formula & symmetry & theory & result \\
\hline
monoclinic Pd2NiSi4 & C2/m, monoclinic & rev-vdW-DF2 & calculated electronic band gap 0.00 eV \\
trigonal NaLiZrF6 & P312, trigonal & OFR2 & formation energy -3.37 eV atom⁻¹ \\